Relaxed structures from a DFT study of an As vacancy near the interface of Al2O3 on In0.5Ga0.5As(110)

They can include metastable forms and reference structures, such as a clean host or a free molecule. Learned potentials proposed many of the starting structures, and made any amorphous part.

A periodic cell (Al60As53Ga30H4In24O90, charge +1), relaxed in HSE06:
261
Lattice="11.849 0 0 0 12.4576 0 0.4713 -0.3127 30.4117" pbc="T T T"
As 1.65 4.094 0.165
As 1.647 8.181 0.196
As 7.378 8.273 0.199
As 1.631 12.381 0.327
As 7.848 4.157 0.463
Ga 3.115 6.137 0.498
Ga 9.106 1.93 0.644
Ga 8.919 6.483 0.701
Ga 8.951 10.062 0.739
Ga 2.738 10.251 0.849
As 7.767 12.3 0.826
Ga 2.747 2.047 0.876
H 8.579 12.319 2.108
In 0.246 4.076 2.378
In 0.299 8.167 2.442
In 6.137 4.101 2.51
In 6.083 8.151 2.48
In 0.184 12.296 2.51
As 10.519 1.977 2.635
As 4.481 2.051 2.61
As 4.468 6.1 2.586
As 10.472 6.149 2.577
As 4.434 10.191 2.621
As 10.472 10.185 2.649
In 5.862 12.333 2.689
Ga 9.031 1.909 4.638
As 1.72 4.017 4.591
As 7.693 3.996 4.62
Ga 9.062 6.08 4.642
As 1.772 8.117 4.614
As 7.658 8.132 4.596
As 1.758 12.295 4.626
Ga 3.093 1.951 4.679
Ga 3.154 6.051 4.656
Ga 3.099 10.204 4.704
Ga 9.017 10.206 4.653
As 7.626 12.293 4.656
As 4.481 1.883 6.732
As 10.411 1.863 6.701
In 0.147 3.949 6.683
In 6.095 3.946 6.699
As 4.497 6.01 6.722
As 10.407 6.023 6.725
In 0.143 8.099 6.651
In 6.087 8.085 6.693
As 4.504 10.169 6.736
As 10.407 10.181 6.695
In 0.16 12.251 6.691
In 6.073 12.263 6.754
Ga 3.097 5.977 8.748
As 1.739 8.059 8.732
Ga 3.095 1.845 8.782
Ga 9.051 1.83 8.765
As 1.719 3.907 8.798
As 7.686 3.9 8.787
Ga 9.045 5.979 8.798
As 7.688 8.056 8.777
Ga 3.122 10.125 8.779
Ga 9.045 10.143 8.75
As 1.755 12.207 8.776
As 7.682 12.217 8.809
As 4.477 1.791 10.844
As 10.415 1.789 10.84
In 6.08 3.852 10.846
As 4.499 5.928 10.786
In 11.993 8.024 10.794
As 4.527 10.07 10.831
As 10.402 10.108 10.81
In 12.014 3.861 10.92
As 10.42 5.93 10.886
In 6.113 7.981 10.861
In 0.172 12.172 10.854
In 6.064 12.187 10.86
Ga 3.113 5.888 12.799
As 1.775 7.979 12.842
Ga 8.94 10.096 12.796
Ga 3.153 1.794 12.925
Ga 9.026 1.765 12.877
As 7.728 7.921 12.948
Ga 3.153 10.057 12.867
As 1.799 12.133 12.924
As 1.752 3.833 13.027
As 7.636 3.834 12.971
Ga 9.123 5.812 12.999
As 7.597 12.174 12.975
In 11.837 7.892 14.731
As 10.592 1.791 14.847
As 10.304 9.975 14.788
As 4.49 5.906 14.876
In 11.894 12.012 14.858
As 4.515 1.753 15.047
In 6.145 7.969 15.023
As 4.512 10.012 14.956
In 6.111 3.789 15.12
As 10.605 5.62 15.061
In 6.117 12.109 15.171
In 0.686 3.558 15.485
Ga 2.875 6.747 16.438
Ga 9.013 1.41 16.604
Ga 2.798 9.886 16.709
Ga 2.745 1.83 16.763
Ga 8.975 10.015 16.839
As 1.712 12.086 16.908
As 7.997 3.683 17.009
As 1.073 8.136 17.028
Ga 9.192 5.958 17.055
As 7.614 7.893 17.203
As 7.644 12.056 17.308
O 3.574 6.676 18.19
H 3.476 9.422 18.183
H 7.181 3.471 18.264
O 10.339 9.971 18.263
O 10.662 0.566 18.846
O 3.338 1.552 18.78
O 10.046 5.768 18.757
O 4.996 4.16 19.087
Al 11.023 11.375 19.097
Al 2.214 0.102 19.248
O 11.79 3.223 19.234
Al 3.861 8.046 19.35
Al 3.872 5.435 19.375
O 5.289 9.129 19.541
Al 11.182 4.74 19.602
O 0.82 11.114 19.638
Al 7.101 8.476 19.663
Al 9.752 9.139 19.746
O 8.083 9.928 19.722
Al 11.435 1.692 19.891
Al 3.978 2.79 19.886
O 8.79 7.68 19.892
O 2.76 4.264 20.101
O 3.278 11.253 20.138
O 6.321 11.685 20.087
O 2.266 8.374 20.303
O 1.242 1.131 20.37
O 5.912 2.389 20.388
Al 6.208 4.112 20.402
Al 9.002 6.016 20.355
O 4.545 6.708 20.389
Al 4.956 10.662 20.357
O 7.269 5.509 20.507
O 0.579 5.769 20.517
Al 1.922 10.119 20.498
O 11.279 8.648 20.702
O 10.104 10.893 20.701
Al 6.322 0.785 20.808
O 9.909 4.399 20.792
Al 8.14 11.304 20.765
Al 0.763 7.503 20.972
O 8.068 0.666 21.101
O 6.723 8.055 21.42
Al 1.7 4.68 21.453
Al 5.894 6.462 21.549
O 10.689 1.466 21.609
O 3.528 2.321 21.617
Al 1.878 1.853 21.813
O 5.356 4.644 21.864
Al 11.209 10.128 21.947
O 5.167 0.513 22.056
O 1.226 10.074 22.126
O 5.014 10.274 22.112
Al 9.009 1.637 22.193
O 9.534 6.349 22.183
O 1.041 3.294 22.402
O 7.783 10.625 22.405
Al 9.797 4.603 22.511
Al 6.508 9.364 22.57
O 2.582 5.537 22.703
O 8.57 3.285 22.761
O 0.537 7.223 22.763
O 1.38 0.645 23.013
Al 11.429 0.625 23.017
Al 4.76 2.068 22.991
O 5.139 6.724 23.113
Al 10.597 7.404 23.118
O 10.442 9.117 23.196
O 11.052 11.438 23.248
Al 4.73 11.695 23.233
Al 4.304 5.151 23.325
O 8.936 0.621 23.664
O 11.044 4.576 23.744
Al 1.966 9.775 23.709
O 2.871 8.281 23.827
O 6.348 2.03 23.928
Al 1.951 6.728 23.927
O 4.231 3.528 24.011
Al 7.947 11.571 23.951
O 4.011 0.838 24.135
O 3.242 10.953 24.132
Al 7.449 3.363 24.228
O 6.163 8.812 24.183
O 6.229 11.794 24.166
O 11.122 1.751 24.326
Al 0.394 3.171 24.255
Al 4.522 7.768 24.376
Al 2.286 0.743 24.524
Al 10.728 10.254 24.591
O 6.796 4.836 24.735
O 10.191 6.961 24.758
O 2.014 2.421 24.934
O 3.602 6.129 24.894
O 0.704 9.879 24.901
O 8.889 10.496 24.959
Al 9.466 1.433 25.213
Al 5.926 0.723 25.304
Al 11.231 5.508 25.308
O 8.743 3.044 25.406
O 0.929 6.513 25.421
Al 3.67 2.931 25.563
O 12.065 3.983 25.837
O 7.69 0.567 25.928
Al 6.545 8.601 25.904
Al 3.321 11.149 25.949
O 2.066 -0.063 26.049
O 7.522 7.112 26.108
O 4.804 8.297 26.095
Al 9.266 7.161 26.246
O 4.95 1.911 26.338
O 4.927 11.626 26.289
Al 6.816 5.431 26.359
O 10.775 10.415 26.378
Al 3.771 5.741 26.639
O 2.981 4.118 26.727
O 10.167 5.74 26.798
O 2.521 9.841 26.815
Al 0.653 10.061 26.767
Al 8.986 10.224 26.776
O 10.073 1.524 26.856
O 7.133 9.936 26.888
O 5.344 5.611 27.14
Al 8.965 3.176 27.189
Al 1.307 3.777 27.219
Al 1.185 6.932 27.175
O 9.43 8.507 27.346
O 2.899 7.093 27.43
O 7.703 4.422 27.541
Al 3.736 8.689 27.49
O 12.15 8.392 27.59
Al 7.919 0.449 27.697
Al 5.761 10.855 27.663
Al 1.757 0.427 27.828
O 0.935 2.08 27.786
O 0.493 11.574 27.949
O 0.744 5.367 27.951
O 9.073 11.579 27.974
Al 4.938 1.322 28.09
Al 11.078 1.951 28.218
O 6.279 -0.007 28.272
O 3.379 0.654 28.296
O 8.036 2.085 28.271
O 10.403 3.601 28.318
Al 10.863 5.303 28.37
O 4.749 9.698 28.441
Al 10.676 8.359 28.648
Al 10.721 11.575 28.786
Al 6.951 3.398 28.897
O 5.425 2.667 29.031
O 10.535 6.702 29.364
O 10.702 0.807 29.486
O 10.595 9.916 29.508
H 4.662 5.834 29.766

A periodic cell (Al120As107Ga60H8In48O180, charge +3), relaxed in HSE06:
523
Lattice="11.849 12.4576 0 -11.849 12.4576 0 0.4713 -0.3127 30.4117" pbc="T T T"
As 1.647 4.117 0.148
As 1.641 16.578 0.143
As 1.628 8.214 0.19
As -4.488 8.265 0.184
As 7.349 8.267 0.171
As 1.626 20.672 0.181
As -10.219 12.42 0.308
As 1.619 12.425 0.327
As -4.024 16.612 0.433
Ga 3.097 6.171 0.484
As 7.831 16.599 0.458
Ga 3.093 18.631 0.483
Ga -2.767 14.38 0.641
Ga 9.085 14.367 0.639
Ga -2.949 6.467 0.683
Ga -2.915 10.044 0.738
Ga 8.934 10.035 0.713
Ga -2.952 18.93 0.66
Ga -9.115 10.278 0.815
Ga 2.717 10.285 0.839
As -4.093 12.292 0.834
As 7.752 12.285 0.819
Ga -9.1 14.536 0.869
Ga 2.746 14.543 0.872
H -3.276 12.317 2.112
H 8.57 12.297 2.097
In 0.218 16.569 2.347
In 0.225 4.107 2.351
In 0.272 8.199 2.43
In 0.276 20.658 2.424
In -5.791 8.184 2.46
In 6.058 8.19 2.453
In -11.684 12.327 2.482
In 0.157 12.337 2.5
In -5.728 16.596 2.484
In 6.112 16.595 2.492
As -1.347 2.005 2.622
As 4.448 6.138 2.572
As -1.4 6.177 2.567
As -7.438 10.229 2.607
As -1.399 10.219 2.65
As 4.408 10.231 2.614
As -7.379 14.545 2.611
As -1.357 14.472 2.635
As 4.462 14.547 2.617
As -1.405 18.642 2.551
As 4.441 18.596 2.574
As -1.4 22.674 2.629
In -6.004 12.365 2.681
In 5.841 12.369 2.668
As 1.702 4.067 4.565
Ga -2.818 6.133 4.619
Ga 3.13 6.103 4.639
As -4.219 8.188 4.579
As 1.746 8.171 4.601
As 7.63 8.193 4.572
Ga -2.859 10.26 4.649
Ga 8.991 10.264 4.633
As -10.115 12.345 4.606
As 7.598 12.35 4.641
As 1.723 12.35 4.62
Ga -2.848 14.424 4.642
Ga 9 14.421 4.615
As -4.184 16.513 4.605
As 1.69 16.527 4.564
As 7.664 16.51 4.604
Ga -2.815 18.596 4.615
Ga 3.124 18.558 4.641
As 1.742 20.628 4.602
Ga -8.774 10.252 4.687
Ga 3.068 10.261 4.691
As -4.248 12.349 4.655
Ga -8.779 14.456 4.671
Ga 3.06 14.461 4.675
In 0.109 4.023 6.634
In 0.108 8.177 6.627
In 0.108 16.482 6.646
In 0.11 20.631 6.634
As -1.47 1.937 6.679
As -1.472 6.099 6.7
As 4.474 6.088 6.708
In -5.794 8.159 6.669
In 6.056 8.171 6.663
As -7.374 10.246 6.727
As -1.475 10.261 6.697
As 4.467 10.251 6.728
In 0.119 12.337 6.679
In 6.038 12.343 6.734
As -7.392 14.414 6.733
As -1.482 14.402 6.72
As 4.442 14.417 6.737
In -5.777 16.479 6.687
In 6.056 16.478 6.672
As 4.462 18.545 6.711
As -1.478 18.559 6.702
As -1.475 22.716 6.684
In 0.127 24.784 6.662
In -5.799 12.334 6.752
As 1.705 4.001 8.74
Ga 3.071 6.082 8.727
As 1.704 8.154 8.71
Ga 9.008 10.239 8.736
Ga 9.009 14.379 8.732
Ga 3.061 18.527 8.737
As 1.701 20.61 8.72
Ga -2.843 6.066 8.757
As -4.193 8.149 8.756
As 7.651 8.157 8.752
Ga -8.77 10.214 8.76
Ga -2.84 10.233 8.751
Ga 3.066 10.232 8.759
As -10.132 12.299 8.756
As -4.199 12.314 8.819
As 1.701 12.31 8.772
As 7.641 12.314 8.798
Ga -8.785 14.381 8.775
Ga -2.829 14.383 8.805
Ga 3.05 14.398 8.787
As 7.646 16.447 8.762
As -4.198 16.455 8.788
As 1.677 16.463 8.758
Ga -2.835 18.537 8.776
As -1.468 1.891 10.814
In 0.124 3.97 10.812
As 4.472 6.052 10.772
In -5.801 8.115 10.811
In 0.101 8.139 10.758
In 6.053 8.138 10.816
As -7.372 10.201 10.813
As -1.479 10.22 10.815
As 4.459 10.205 10.811
In 6.003 12.31 10.832
In -5.801 16.424 10.849
In 6.023 16.419 10.807
As 4.457 18.507 10.779
In 0.124 20.597 10.796
As -1.484 22.673 10.805
In 0.133 24.728 10.826
As -1.473 6.044 10.85
In -5.818 12.295 10.866
In 0.123 12.299 10.854
As -7.411 14.367 10.861
As -1.486 14.368 10.91
As 4.41 14.369 10.873
In 0.119 16.435 10.864
As -1.473 18.516 10.862
Ga -2.932 6.023 12.849
Ga 3.112 6.084 12.794
As 1.732 8.127 12.815
Ga -2.915 10.214 12.815
Ga 8.926 10.247 12.803
Ga 8.93 14.305 12.803
Ga 3.115 18.492 12.827
As 1.755 20.571 12.845
As 1.812 3.946 12.921
As -4.248 8.107 12.924
As 7.633 8.113 12.912
Ga -8.649 10.138 12.907
Ga 3.129 10.194 12.873
As -10.063 12.199 12.902
As 1.75 12.25 12.927
Ga -8.73 14.265 12.942
As 1.737 16.435 12.937
As 7.584 16.398 12.926
Ga -2.871 18.472 12.906
As -4.256 12.286 12.961
As 7.519 12.281 12.962
Ga -2.85 14.339 12.997
Ga 3.087 14.355 12.976
As -4.255 16.418 12.97
In -0.145 4.008 14.565
In -0.006 8.182 14.729
As -1.381 1.776 14.824
In 0.011 20.535 14.773
As -1.541 22.614 14.808
As 4.454 6.016 14.884
As -1.597 10.195 14.853
In 0.039 12.217 14.886
As 4.382 18.503 14.94
In 0.146 24.58 14.899
As -1.558 6.085 14.958
In 6.1 8.101 15.023
As 4.46 10.14 14.98
As -7.292 10.161 15.005
As -7.194 14.327 14.997
As -1.379 14.36 15.03
In 0.195 16.422 15.044
In 5.971 16.427 15.011
As -1.496 18.429 14.953
In -5.778 8.041 15.056
As 4.427 14.346 15.117
In 6.047 12.253 15.183
In -5.675 16.441 15.18
In -5.51 12.203 15.266
Ga 2.873 6.885 16.455
Ga 8.847 14.033 16.581
Ga -8.999 9.706 16.727
Ga 2.604 18.678 16.661
Ga 2.769 10.034 16.768
Ga 8.964 10.129 16.851
Ga -8.355 13.643 16.935
As 7.867 16.284 16.916
As 1.058 8.246 17.043
Ga -2.888 10.161 16.967
As -10.018 11.992 16.966
As 1.662 12.236 16.978
Ga 2.849 14.4 17.041
Ga -2.768 6.032 17.125
As -3.859 16.196 17.052
Ga -2.808 18.414 17.051
As 1.102 20.527 17.052
As -4.263 8.001 17.221
As 7.594 7.993 17.194
As 7.596 12.163 17.324
As 1.495 16.55 17.324
As -4.022 12.324 17.434
Ga -2.17 14.077 17.386
O 3.528 6.668 18.214
H -8.272 9.369 18.177
H 3.475 9.471 18.192
H 7.061 16.074 18.171
O -1.506 22.483 18.248
O -1.483 9.944 18.341
H -4.707 16.335 18.298
O 3.589 19.057 18.252
O -1.051 15.281 18.498
O -1.816 5.717 18.752
O 10.726 13.014 18.881
O -8.303 13.846 18.856
O 3.415 13.913 18.925
O -1.872 18.014 18.863
O -1.32 12.941 18.983
O -6.832 16.578 19.09
Al -0.513 16.9 19.148
O -0.008 3.21 19.243
Al -0.85 11.325 19.242
Al 11.039 11.372 19.151
O 5.002 16.543 19.16
Al -9.623 12.453 19.324
Al 2.123 12.601 19.341
Al 3.887 5.4 19.368
Al 3.854 8.03 19.385
Al 3.838 17.798 19.427
Al 3.885 20.405 19.377
Al -0.657 4.714 19.6
Al 7.073 8.52 19.641
O -6.557 9.043 19.601
O 5.26 9.136 19.573
Al -4.752 8.413 19.706
O 8.093 9.947 19.685
Al -2.076 21.618 19.713
O 0.841 23.549 19.678
Al -2.095 9.073 19.797
O -3.76 9.857 19.761
O 0.811 11.189 19.78
O -3.057 20.177 19.849
Al -0.356 1.682 19.917
O -3.056 7.612 19.914
Al -7.807 15.208 19.936
Al -0.671 14.292 19.987
Al 4.026 15.178 20.01
O 2.788 4.205 20.089
O -5.543 11.594 20.112
O 6.32 11.65 20.109
O -8.567 11.166 20.187
O 3.245 11.265 20.215
O 2.797 16.595 20.237
O 2.269 8.368 20.325
O 1.116 13.832 20.292
Al -2.841 18.545 20.256
O 2.287 20.774 20.283
O 1.321 1.135 20.365
Al -2.843 5.954 20.395
O 4.584 6.675 20.368
Al -6.896 10.572 20.411
Al 4.926 10.673 20.401
O -5.903 14.806 20.409
Al -5.587 16.529 20.381
O 0.683 18.15 20.397
O 4.547 19.075 20.443
O -4.566 5.451 20.542
O 0.605 5.735 20.507
O 5.946 14.802 20.474
Al 6.219 16.523 20.463
O -4.493 17.903 20.509
Al 1.922 22.491 20.514
Al 1.918 10.113 20.567
O -0.544 21.044 20.647
O -0.56 8.59 20.737
O 10.125 10.826 20.719
O -1.911 4.347 20.8
O -1.758 10.8 20.794
Al -3.738 11.219 20.811
Al 8.142 11.266 20.788
Al -5.536 13.173 20.788
O -0.922 16.08 20.768
Al 6.348 13.194 20.855
Al 0.783 19.853 20.865
Al 0.781 7.461 21.004
O -3.803 13.024 21.125
O 8.102 13.069 21.116
Al 1.713 4.622 21.44
O 6.751 8.017 21.403
Al 5.916 6.424 21.546
O -5.116 7.983 21.465
Al 1.675 17.113 21.503
O -1.111 1.394 21.629
Al -5.957 6.398 21.601
O -8.286 14.755 21.646
O -1.19 13.668 21.676
O 3.545 14.632 21.686
Al 1.858 14.287 21.818
O -6.455 17.075 21.833
Al 1.917 1.808 21.852
O 5.384 17.036 21.931
O -2.016 18.446 21.868
Al -0.621 22.468 21.947
Al -0.649 10.038 22.025
O 5.006 10.218 22.139
O -6.679 12.914 22.054
O 5.22 12.89 22.11
O 1.236 22.451 22.137
O -2.302 6.272 22.211
O 1.217 9.992 22.183
O -6.831 10.208 22.167
Al -2.839 13.917 22.242
Al 9.054 14.022 22.214
Al -1.64 16.714 22.259
O 1.057 3.243 22.401
O 7.788 10.564 22.407
Al -2.026 4.527 22.528
O -4.067 10.534 22.453
O 1.14 15.705 22.526
Al -5.345 9.281 22.622
Al 6.505 9.313 22.576
O -3.105 15.65 22.614
O 2.605 5.483 22.683
O 2.617 17.943 22.733
O 0.575 19.57 22.682
O 0.548 7.147 22.785
O 8.602 15.666 22.775
O -10.44 13.022 23.01
O 1.416 13.015 22.986
Al 11.456 12.976 23.037
Al 4.781 14.445 23.043
Al -7.029 14.484 22.993
Al -1.205 19.674 22.998
O 5.15 6.68 23.103
Al -0.379 12.958 23.073
Al -1.24 7.311 23.16
O 11.057 11.323 23.242
O 5.158 19.118 23.171
O -1.392 21.409 23.156
Al 4.324 5.099 23.306
O -1.414 9.019 23.253
O -0.772 11.327 23.342
Al 4.747 11.625 23.281
Al -7.099 11.654 23.257
Al 4.314 17.54 23.374
O -2.9 12.958 23.723
O 8.97 12.993 23.677
O -0.709 16.907 23.727
Al 1.984 22.179 23.721
O -0.785 4.496 23.765
O 2.879 8.214 23.842
Al 1.965 9.701 23.765
Al 1.967 6.652 23.938
O -5.404 14.471 23.866
Al 1.962 19.133 23.916
O 2.888 20.689 23.854
Al -3.891 11.462 24.003
Al 7.967 11.495 23.966
O 6.376 14.413 23.964
O -7.562 15.942 24.013
O -8.626 10.947 24.145
Al -4.259 15.802 24.116
O 4.249 15.91 24.059
O -5.686 8.757 24.24
O 6.162 8.752 24.182
O 3.23 10.896 24.171
O 6.253 11.704 24.203
O -5.599 11.764 24.183
O 4.053 13.205 24.185
O -7.785 13.267 24.15
Al 7.475 15.749 24.246
O -0.697 1.657 24.34
Al 0.415 3.089 24.274
Al 0.471 15.524 24.313
Al 4.531 7.708 24.383
O -0.673 14.102 24.364
Al 4.526 20.156 24.429
Al -9.519 13.112 24.524
Al 2.317 13.092 24.527
O -4.939 17.258 24.638
O -1.717 19.236 24.614
Al -1.119 22.582 24.569
Al -1.119 10.144 24.662
O 6.829 17.226 24.748
O -1.648 6.866 24.794
O 2.049 2.348 24.901
O 3.611 6.062 24.881
O 8.89 10.364 24.931
O 3.603 18.526 24.932
O 0.703 22.233 24.893
O 0.704 9.761 24.96
O -2.964 10.383 25.017
O 2.052 14.76 24.987
Al -2.339 13.805 25.231
Al 9.492 13.811 25.233
Al -0.603 5.42 25.34
Al 5.949 13.104 25.329
Al -5.861 13.172 25.292
Al -0.609 17.86 25.264
O 0.946 6.43 25.435
O -3.037 15.432 25.354
O 8.771 15.425 25.419
O 0.905 18.92 25.386
Al -8.154 15.325 25.55
Al 3.688 15.307 25.611
O 0.235 3.894 25.86
Al 6.558 8.539 25.902
O 7.724 12.937 25.938
O 0.245 16.366 25.868
Al -5.299 8.53 25.959
Al -8.519 11.098 25.98
Al 3.328 11.086 26
O -4.139 12.976 25.955
O -4.32 7.04 26.143
O -7.037 8.222 26.149
O 4.82 8.222 26.105
O -9.775 12.342 26.063
O 2.054 12.309 26.066
O -4.317 19.507 26.067
Al -2.57 19.545 26.147
Al -2.576 7.076 26.281
O -6.909 11.544 26.303
O 4.942 11.547 26.313
O -6.853 14.324 26.327
Al -4.994 17.811 26.276
O -1.068 22.832 26.349
O -1.07 10.344 26.44
O 4.987 14.297 26.371
Al 6.824 17.815 26.373
Al 3.786 5.663 26.624
O 2.991 4.044 26.721
Al 3.775 18.133 26.673
O -1.672 5.654 26.829
Al 0.666 9.989 26.816
Al -2.865 10.143 26.835
Al 8.998 10.156 26.756
O 2.991 16.505 26.763
O -1.649 18.162 26.75
O 2.518 22.237 26.816
Al 0.652 22.462 26.758
O 2.536 9.766 26.855
O 7.149 9.868 26.891
O -1.761 13.923 26.876
O 10.092 13.915 26.877
O -4.716 9.862 26.951
O 5.374 5.487 27.053
Al 1.175 19.334 27.14
Al 1.326 3.71 27.249
Al 1.203 6.862 27.186
Al -2.866 15.562 27.157
Al 8.982 15.564 27.205
O 5.352 17.979 27.159
Al 1.318 16.182 27.27
O -2.396 20.887 27.265
O 2.922 7.01 27.436
O -2.41 8.424 27.381
O 2.885 19.489 27.44
Al 3.757 8.61 27.51
O -4.119 16.816 27.479
O 7.712 16.803 27.548
Al 3.722 21.089 27.523
O 0.314 8.315 27.619
O 0.298 20.794 27.571
Al -6.096 10.798 27.694
Al 5.783 10.777 27.681
Al 7.937 12.835 27.71
Al -3.927 12.851 27.722
O 0.952 2.016 27.813
Al 1.76 12.824 27.85
O 0.944 14.479 27.823
Al -10.08 12.819 27.855
O 0.754 5.304 27.965
O -2.777 11.524 28.003
O 0.505 11.508 27.984
O 9.085 11.504 27.967
O 0.741 17.788 27.952
O 0.498 23.964 27.953
Al -6.89 13.731 28.082
Al 4.957 13.697 28.113
Al -0.753 1.884 28.239
Al -0.764 14.363 28.24
O -5.566 12.397 28.293
O 6.3 12.374 28.29
O 3.395 13.024 28.285
O -8.445 13.056 28.276
O -3.806 14.499 28.265
O 8.043 14.472 28.282
O -1.444 16.015 28.304
Al -0.995 17.719 28.338
O -1.434 3.53 28.35
Al -0.972 5.232 28.401
O 4.774 9.618 28.459
O -7.128 9.656 28.478
Al -1.188 20.756 28.606
Al -1.158 8.296 28.677
Al -1.123 11.525 28.8
Al 10.726 11.513 28.781
Al -4.893 15.826 28.85
Al 6.95 15.787 28.899
O -6.417 15.091 29.012
O 5.431 15.041 29.066
O -1.346 19.11 29.337
O -1.308 6.636 29.391
O -1.253 9.864 29.523
O -1.153 13.22 29.504
O 10.702 13.197 29.499
O -1.27 22.305 29.484
H 4.643 5.872 29.747
H 4.644 18.327 29.754
